Crystal	Case	Method	Remark	Result
MeNH2 adsorbed on Si(100)-(2×1), with one Cl on each dimer atom	coverage 0.85 per nm², intact	rev-vdW-DF2//r²SCAN+rVV10	not checked against measurements	adsorption energy, negative when adsorption is favourable -0.38 eV
HexSH adsorbed on β-Si3N4(0001) with 6.0 F and 6.0 NH per nm²	coverage 0.67 per nm², intact	RPBE-D3//r²SCAN+rVV10	not checked against measurements	adsorption energy, negative when adsorption is favourable -0.61 eV
Ti(CH3CH(CH3)O)4 adsorbed on Si-terminated C49-TiSi2(021) (axes a < c < b)	-	RPBE//rev-vdW-DF2	the same calculation in rev-vdW-DF2 missed its lab check	surface binding energy of the adsorbate, Eb (negative if bound) 0.65 eV; ΔEf [Ti(s), CH4(g), H2O(g), H2(g) reference] 7.41 eV
TaI4 adsorbate on TaSi2(10-12), Si-terminated	-	rev-vdW-DF2	this method missed its lab check	surface binding energy of the adsorbate, Eb (negative if bound) -3.82 eV; formation energy relative to Ta(s), HI(g) and H2(g) -5.87 eV
H2Se adsorbed on hydroxylated monoclinic HfO2(-111), with 2.3 terminal OH and 2.3 bridging OH per nm²	coverage 0.76 per nm², intact	HSE06-D3//r²SCAN+rVV10	not checked against measurements; at best metastable, as a reacted form is lower in r2SCAN+rVV10	adsorption energy, negative when adsorption is favourable -0.82 eV
SiH4 on O-precovered Pt(111) (quarter monolayer, fcc hollows, 2×2 periodicity)	coverage 0.94 per nm², intact	r²SCAN+rVV10	not checked against measurements; at best metastable, as a reacted form is lower in r2SCAN+rVV10	adsorption energy, negative when adsorption is favourable -0.32 eV
Si2H6 adsorbed on hydroxylated α-Al2O3(0001) with 15.3 × 10¹⁴ bridging OH per cm²	coverage 0.73 per nm², intact	r²SCAN+rVV10	not checked against measurements	adsorption energy, negative when adsorption is favourable -0.39 eV
SiH3Br adsorbed on the W (110) facet	-	RPBE//rev-vdW-DF2	the same calculation in rev-vdW-DF2 missed its lab check; some starts fell apart, so it may be short-lived	surface binding energy of the adsorbate, Eb (negative if bound) -2.08 eV; formation energy w.r.t. SiH4(g) + HBr(g) + H2(g) -2.76 eV
C2H6 adsorbed on α-cristobalite SiO2(101) with 4.9 Si-CH3 per nm²	coverage 0.61 per nm², intact	ωB97M-V//r²SCAN+rVV10	not checked against measurements	adsorption energy, negative when adsorption is favourable -0.22 eV
SiMe3Cl adsorbed on fluorinated bixbyite Y2O3(111), with 3.1 bridging F per nm²	coverage 0.52 per nm², intact	RPBE-D3//r²SCAN+rVV10	not checked against measurements; at best metastable, as a reacted form is lower in r2SCAN+rVV10	adsorption energy, negative when adsorption is favourable -0.85 eV
Ni(dmap)2 adsorbed on Ni/Si-terminated NiSi(111) precovered with 2.6 Si per nm²	1.54 nm² cell, dmap: 1-dimethylamino-2-propoxide	RPBE//rev-vdW-DF2	the same calculation in rev-vdW-DF2 missed its lab check on clean surfaces	surface binding energy of the adsorbate, Eb (negative if bound) -0.30 eV
CH2CO adsorbed on the Ir (211) facet	-	RPBE//rev-vdW-DF2	the same calculation in rev-vdW-DF2 missed its lab check	surface binding energy of the adsorbate, Eb (negative if bound) -1.55 eV; formation energy w.r.t. CH4(g) + H2O(g) + H2(g) 2.40 eV
Rh(Me-amd)(CO)2 adsorbed on Rh(111) precovered with 23.5 B per nm²	1.57 nm² cell, Me-amd: N,N'-dimethylacetamidinate	r²SCAN+rVV10//rev-vdW-DF2	the same calculation in rev-vdW-DF2 missed its lab check on clean surfaces; the surface itself rearranges; an adsorbed state may be short-lived; the layer has a lower arrangement that the search missed; the search may have missed a lower arrangement of the layer; the slab's lower magnetic state isn't used	surface binding energy of the adsorbate, Eb (negative if bound) -3.10 eV
F adatom on Mo(110) precovered with 8.9 C atoms per nm²	1.12 nm² cell	r²SCAN+rVV10//rev-vdW-DF2	the same calculation in rev-vdW-DF2 missed its lab check on clean surfaces; the surface itself rearranges; the layer rearranges into a lower form than its reference; the layer has a lower arrangement that the search missed; may include a further rebuilding of the surface	surface binding energy of the adsorbate, Eb (negative if bound) -5.82 eV; shift in adsorption energy vs. the clean surface (positive if weaker) -0.67 eV
fluorine adatom on GaN(10-10) functionalized with one OH group at each top-layer gallium and one hydrogen atom at each top-layer nitrogen	coverage 1.01 per nm²	rev-vdW-DF2//r²SCAN+rVV10	not checked against measurements; a bond of the surface opens	adsorption energy, negative when adsorption is favourable -2.05 eV; adsorption energy with respect to 1/2 F2(g) -0.87 eV
bare Cu(111) with adsorbed Co(acac)2	coverage 0.67 per nm², intact	r²SCAN+rVV10	this method missed its lab check	adsorption energy, negative when adsorption is favourable -1.99 eV
SiH2(NMe2)2 adsorbed on a free monolayer of MoS2	coverage 0.72 per nm², intact	ωB97M-V//r²SCAN+rVV10	not checked against measurements	adsorption energy, negative when adsorption is favourable -0.58 eV
NH2 adsorbed on TiN(111), with a full layer of O in the places of the next N, and H on one O in three	coverage 1.08 per nm², intact	r²SCAN+rVV10	not checked against measurements; an idealized termination; at best metastable, as a reacted form is lower in r2SCAN+rVV10; a bond of the surface opens	adsorption energy, negative when adsorption is favourable -2.04 eV
RuO4 adsorbed on Ru(0001) precovered with 7.9 CO per nm²	1.02 nm² cell	r²SCAN+rVV10//rev-vdW-DF2	the same calculation in rev-vdW-DF2 missed its lab check on clean surfaces; a bond is so stretched that an adsorbate may be little more than its pieces; an adsorbed state may be short-lived; it may split as it lands; a ligand has nearly left the adsorbed molecule	surface binding energy of the adsorbate, Eb (negative if bound) -4.22 eV; shift in adsorption energy vs. the clean surface (positive if weaker) 1.22 eV
RhF4/RhSi(011) (MnP-type, Si-terminated, axes b < a < c)	-	optB88-vdW//rev-vdW-DF2	the same calculation in rev-vdW-DF2 missed its lab check	surface binding energy of the adsorbate, Eb (negative if bound) -6.05 eV; formation energy relative to Rh(s), HF(g) and H2(g) -1.30 eV
Al(EtCp) adsorbed on Al/Co-terminated CoAl(110)	-	RPBE//rev-vdW-DF2	the same calculation in rev-vdW-DF2 missed its lab check	surface binding energy of the adsorbate, Eb (negative if bound) -2.26 eV; formation energy relative to Al(s), CH4(g) and H2(g) 6.45 eV
Al(CH2CHCH2)I2 on Al/Ir-terminated IrAl(110)	-	r²SCAN+rVV10//rev-vdW-DF2	the same calculation in rev-vdW-DF2 missed its lab check	surface binding energy of the adsorbate, Eb (negative if bound) -4.19 eV; ΔEf [Al(s), CH4(g), HI(g), H2(g) reference] -2.44 eV
MoCl5 on unpassivated InP(110)	coverage 0.68 per nm², intact	HSE06-D3//r²SCAN+rVV10	the same calculation in r2SCAN+rVV10 missed its lab check; partly dissociated, with a bond stretched by over 18%	adsorption energy, negative when adsorption is favourable -2.91 eV
(3-aminopropyl)triethoxysilane adsorbed on Si0.5Ge0.5(100)-(2×1), with one H on each dimer atom	coverage 0.41 per nm², intact	rev-vdW-DF2//r²SCAN+rVV10	not checked against measurements; one random arrangement of the alloy	adsorption energy, negative when adsorption is favourable -0.62 eV